Calculated properties

[r2SCAN+rVV10] 2D heterostructure ZrNBr/In2Se3-oct: binding energy = 12.7 meV/Å², spacing = 3.54 Å, interface dipole = -0.0811 eV
[r2SCAN+rVV10] 2D heterostructure InOCl/WS₂: binding energy = 12.0 meV/Å², spacing = 3.35 Å, interface dipole = -0.0136 eV
[r2SCAN+rVV10] 2D heterostructure phosphorene/In2Se3-oct (remark: unreliable, as it has next to no gap): binding energy = 15.9 meV/Å², spacing = 3.42 Å, interface dipole = -0.317 eV
[r2SCAN+rVV10] 2D heterostructure BiITe/BiTeI: binding energy = 10.7 meV/Å², spacing = 3.71 Å, interface dipole = -0.00209 eV
[r2SCAN+rVV10] 2D heterostructure MoSe₂/WTeSe: binding energy = 17.4 meV/Å², spacing = 3.52 Å, interface dipole = 0.0116 eV
[r2SCAN+rVV10] SnSe on MoS2: binding energy = 20.9 meV/Å², spacing = 3.28 Å, interface dipole = -0.179 eV
[r2SCAN+rVV10] 2D heterostructure CaI₂/WSSe: binding energy = 11.5 meV/Å², spacing = 3.71 Å, interface dipole = -0.0600 eV
[r2SCAN+rVV10] 2D heterostructure GaSe/PtTe₂: binding energy = 13.0 meV/Å², spacing = 3.67 Å, interface dipole = -0.0583 eV
[r2SCAN+rVV10] 2D heterostructure MoSSe/MoₓW₁₋ₓS₂ (x = 0.25): binding energy = 17.8 meV/Å², spacing = 3.50 Å, interface dipole = -0.0354 eV
[r2SCAN+rVV10] SnO on InSe: binding energy = 10.4 meV/Å², spacing = 3.81 Å, interface dipole = -0.0665 eV
[r2SCAN+rVV10] 2D heterostructure MgI₂/Bi₂Te₂S: binding energy = 10.6 meV/Å², spacing = 3.81 Å, interface dipole = -0.0961 eV
[r2SCAN+rVV10] WTeS on MoSSe: binding energy = 17.8 meV/Å², spacing = 3.44 Å, interface dipole = 0.0481 eV
[r2SCAN+rVV10] 2D heterostructure SnSe₂/WSeS: binding energy = 15.1 meV/Å², spacing = 3.42 Å, interface dipole = -0.0150 eV
[r2SCAN+rVV10] 2D heterostructure PtSeS/PtSTe: binding energy = 15.7 meV/Å², spacing = 3.51 Å, interface dipole = 0.410 eV
[r2SCAN+rVV10] 2D heterostructure SnS₂/MoS₂: binding energy = 14.9 meV/Å², spacing = 3.42 Å, interface dipole = -0.0369 eV
[r2SCAN+rVV10] 2D heterostructure BiTeCl/PbI₂: binding energy = 8.28 meV/Å², spacing = 3.49 Å, interface dipole = 0.0151 eV
[r2SCAN+rVV10] 2D heterostructure WTe₂/WS₂: binding energy = 17.6 meV/Å², spacing = 3.67 Å, interface dipole = -0.0687 eV
[r2SCAN+rVV10] 2D heterostructure Sb₂Te₃/MoTeS: binding energy = 16.3 meV/Å², spacing = 3.45 Å, interface dipole = -0.150 eV
[r2SCAN+rVV10] 2D heterostructure LaOCl/Cu₂WS₄: binding energy = 10.3 meV/Å², spacing = 3.26 Å, interface dipole = -0.0443 eV
[r2SCAN+rVV10] 2D heterostructure InOBr/Bi₂Te₂Se: binding energy = 10.8 meV/Å², spacing = 3.58 Å, interface dipole = -0.0123 eV
[r2SCAN+rVV10] 2D heterostructure WSeTe/MoTeSe: binding energy = 17.8 meV/Å², spacing = 3.69 Å, interface dipole = -0.147 eV
[r2SCAN+rVV10] 2D heterostructure Sb₂Te₂Se/WSe₂: binding energy = 15.9 meV/Å², spacing = 3.65 Å, interface dipole = 0.0295 eV
[r2SCAN+rVV10] 2D heterostructure AlOCl/CdI₂: binding energy = 9.35 meV/Å², spacing = 3.60 Å, interface dipole = -0.0575 eV
[r2SCAN+rVV10] 2D heterostructure LaOI/MoSi₂N₄: binding energy = 14.1 meV/Å², spacing = 3.55 Å, interface dipole = 0.0479 eV
[r2SCAN+rVV10] SrFI on HfSe3: binding energy = 11.7 meV/Å², spacing = 3.72 Å, interface dipole = -0.0237 eV
[r2SCAN+rVV10] 2D heterostructure WSeS/BiOBr: binding energy = 13.9 meV/Å², spacing = 3.42 Å, interface dipole = 0.0522 eV
[r2SCAN+rVV10] 2D heterostructure CaI₂/ZrNCl: binding energy = 9.46 meV/Å², spacing = 3.62 Å, interface dipole = 0.0166 eV
[r2SCAN+rVV10] 2D heterostructure GaS/PbFI: binding energy = 10.9 meV/Å², spacing = 3.64 Å, interface dipole = 0.0250 eV
[r2SCAN+rVV10] CdBr2 on WSe2: binding energy = 12.7 meV/Å², spacing = 3.55 Å, interface dipole = -0.0395 eV
[r2SCAN+rVV10] 2D heterostructure MoS₂/HfNBr: binding energy = 15.8 meV/Å², spacing = 3.45 Å, interface dipole = 0.0899 eV
[r2SCAN+rVV10] YOI on GeSe: binding energy = 14.4 meV/Å², spacing = 3.56 Å, interface dipole = -0.148 eV
[r2SCAN+rVV10] 2D heterostructure PtTeS/WSeTe (remark: unreliable, as it has next to no gap): binding energy = 17.7 meV/Å², spacing = 3.53 Å, interface dipole = 0.633 eV